Simulation summary

Q: What does r²SCAN with HSE06 band edges give for an ErSi/GaN (101̄0) Schottky junction (remark: this method failed its lab check; 4f levels left out)?
A: The electron barrier is 0.88 eV and the hole barrier is 2.28 eV.

Task: estimate the r²SCAN result for a TiN/CdS (101̄0) Schottky junction.
Answer: interface energy 0.66 J/m²

Q: What does r²SCAN+rVV10 give for AgMg (110)/VSi-ended V₃Si (001) (A15 type)?
A: The work of separation is 2.61 J/m², the work of adhesion (at most twice the metal's surface energy) is 2.18 J/m², the contact angle is 0 degrees and the spacing is 2.31 Å.

Q: What does r²SCAN+rVV10 give for the Fm3̄m Pd (111)/P6/mmm YCo₅ (0001) interface?
A: The work of separation is 4.99 J/m², the shortest distance across is 2.51 Å and the contact potential is 0.73 eV.

Task: estimate the r²SCAN result for N incorporated on Ge or Si sites at the SiO₂/Si₀.₅Ge₀.₅(001) heterojunction interface (1.62 x 10^14 cm^-2) (remark: another sort of site lies lower; energies inside the oxide are probably several eV too high; a lone dopant may differ; an idealized interface; this method failed its lab check).
Answer: energy relative to the main interface site (in place of Si, in the interface) 4.79 eV, energy relative to the main interface site (in place of O, in the interface) -1.01 eV, energy relative to the main interface site (in place of Si, in the interior of SiO2) 12.50 eV and energy relative to the main interface site (in place of O, in the interior of SiO2) 0.30 eV

Task: estimate the r²SCAN result for a ScGe/SiGe (110) Schottky junction.
Answer: interface energy 0.93 J/m²

Q: What does a dielectric-dependent hybrid + SOC give for Ca₀.₅Pb₀.₅Zr₀.₂₅Ti₀.₇₅O₃/SrHfO₃, strained to Sr₀.₅Pb₀.₅Zr₀.₅Ti₀.₅O₃ (001)?
A: The hole barrier from the first layer into the second is 1.702 eV, the computed first layer's gap is 2.423 eV and the computed second layer's gap is 6.326 eV.

Task: estimate the r²SCAN+rVV10 result for Fm-3m Ni(111) on Fm-3m Cs2PbCl6(111).
Answer: shortest distance across 2.32 Å and interface dipole -0.23 eV